Calculated properties

1. CaAl$_2$Te$_2$Se$_2$ [No. 30]: MACE-MPA-0+D3(BJ) (machine-learned potential) mean atomic volume 28 Å3/atom